monoclinic HfO<sub>2</sub> / DFT (PBE) / lowest q = 0 optical phonon frequency ν<sub>opt</sub> (minus sign if imaginary) 107.2 cm⁻¹
Fe7Co in Immm, -0.5% biaxial strain in the (001) plane / MACE-MPA-0 (machine-learned potential) / cell volume per atom 11.8 Å³/atom
PtPdFeMn in Pmm2, orthorhombic / PET-OMat-S (machine-learned potential) (remark: not the ground state; without LO-TO splitting) / highest phonon wavenumber at q = 0 (without LO–TO splitting) 225 cm⁻¹
AgSrOF in P4/nmm, tetragonal / DFT (PBE) / lowest q = 0 optical phonon frequency ν<sub>opt</sub> (minus sign if imaginary) -169.5 cm⁻¹
NiCo<sub>3</sub>Si<sub>4</sub> in R3, rhombohedral, +3% biaxial strain in (0001), no Poisson relaxation / PET-OMat-S (machine-learned potential) / E<sub>strained</sub> − E<sub>unstrained</sub> 27.99 meV/atom / half-trace of the in-plane stress tensor (compression negative) 12.58 GPa
InAuCu<sub>2</sub> in F-43m, cubic / PET-MAD-S 1.6 (machine-learned potential) / lowest q = 0 optical phonon frequency ν<sub>opt</sub> (minus sign if imaginary) 90.76 cm⁻¹
AlBN2 in C2/m, at 4.5 GPa / DFT-LDA / calculated E<sub>gap</sub> 2.34 eV
cubic perovskite PbKBr<sub>3</sub> in Pm-3m, cubic / DFT (PBEsol) / formation energy -1.29 eV/atom